First-principles data

Co3Si [Fm-3m] | r2SCAN | atomic volume: 10.6 Å3/atom
Ag2SiS3 [Cc, No. 9], uniaxially strained by -3% along [010], zero transverse strain | r2SCAN (remark: without LO-TO splitting) | highest-frequency Γ mode without LO–TO splitting: 591 cm⁻¹
WMo3 [Immm] | PBEsol | near-Fermi-level density of states (DOS, window half-width ≈ 0.2 eV): 0.567 states/eV per atom | Fermi-surface average of vF: 7.047 10⁵ m/s | direction-averaged Drude plasma frequency: 8.204 eV | (ρλ)_avg over directions: 6.572 10⁻¹⁶ Ω m²
Sc2InAlN4 [R-3m], -1% uniaxial strain along [0001] | PBEsol | lattice parameter a: 3.148 angstrom | c lattice constant: 30.03 angstrom | calculated density: 5.562 g cm⁻³ | average nearest-neighbor distance: 2.183 angstrom | d_min(Al–first shell): 2.131 angstrom | first-shell Al bond distance (max.): 2.131 angstrom
rock-salt barium telluride, biaxial ε∥ = -1.5%, (001) plane | HSE06 | calculated minimum direct band gap: 2.675 eV
ordered Mg0.25Zn0.75O [P-4m2, No. 115], at the lattice parameters of CdZn3O4 | BLYP (remark: without LO-TO splitting) | highest-frequency Γ mode without LO–TO splitting: 515 cm⁻¹
TiTaSi [Fmmm, No. 69] | PET-OMat-S (machine-learned potential) | atomic volume: 15.9 Å3/atom
Pd2Ta [Immm, No. 71], biaxial ε∥ = -0.75%, (100) plane | r2SCAN | first-shell Ta bond distance (max.): 2.902 angstrom | out-of-plane strain ε⊥ for the (100) orientation: 0.930 %
BiCo2Zr2Sb [P-4m2, No. 115], m/n superlattice, m = 1, n = 1 | RS-DDH | calculated VBM–CBM gap: 1.31 eV
AgScSe2 [R3m, No. 160], uniaxial [0001] strain of +1.5% | r2SCAN | atomic volume: 23.9 Å3/atom
BiPb4 [P-3m1, No. 164] | PET-OMat-S (machine-learned potential) | atomic volume: 32.3 Å3/atom
Zn3Cd2Se4Te [R3m, No. 160], at the lattice parameters of Mg2Zn3Se4Te | r2SCAN (remark: without LO-TO splitting) | highest-frequency Γ mode without LO–TO splitting: 241 cm⁻¹
MnP-type platinum monogermanide [Pnma, No. 62], +3% biaxial strain in (001), no Poisson relaxation | HSE12s | near-Fermi-level density of states (DOS, window half-width ≈ 0.2 eV): 0.206 states/eV per atom | total energy per atom referenced to zero strain: 31.26 meV per atom | mean in-plane stress σ∥ (positive = tensile): 9.451 GPa
Zn4BeS4Te [R3m, No. 160], uniaxially strained by -3.6% along [11-20], zero transverse strain | HSE06 | calculated minimum direct band gap: 0.945 eV | total energy per atom referenced to zero strain: 9.982 meV per atom | stress along the uniaxial loading direction (positive for tension): -4.493 GPa
Zn4HgSSe4 [I-4m2, No. 119] | PET-OMAD-S+D3(BJ) (machine-learned potential) | G_VRH: 24.55 GPa | VRH Young's modulus: 65.70 GPa | elastic stiffness c11: 106.5 GPa | elastic stiffness c12: 36.75 GPa | elastic stiffness c13: 58.10 GPa | elastic stiffness c33: 88.77 GPa
Cd2Pb4Se3STe2 [Cm, No. 8] | r2SCAN | E_f: -0.59 eV/atom